aluminum nitride, Ru atom occupying an Al lattice site, charge 0, spin 1/2, about C1 symmetry, nucleus: Al with 4 N at 1.84 to 1.89 Å, 3.21 Å from the atom with the most spin by PBEsol on HSE06 geometries (remark: the isotropic part lacks core polarization) -> ²⁷Al Fermi contact coupling A$_{iso}$ 24.0 MHz, ²⁷Al dipolar hyperfine coupling b (A$_{∥}$ = a$_{iso}$ + 2b) 1.61 MHz
theta-aluminum oxide, N atom occupying an O lattice site neighboring a F atom occupying an O lattice site, charge -1, spin 1/2, on the O site with 3 Al at a mean 1.83 Å and the O site with 4 Al at a mean 1.93 Å, about C1 symmetry, nucleus: Al with 4 O at 1.78 to 1.85 Å, 2.6 Å from the atom with the most spin by r2SCAN on HSE06 geometries (remark: this charge is never the stable one; the isotropic part lacks core polarization) -> ²⁷Al Fermi contact coupling A$_{iso}$ 239 MHz, ²⁷Al dipolar hyperfine coupling b (A$_{∥}$ = a$_{iso}$ + 2b) 16.8 MHz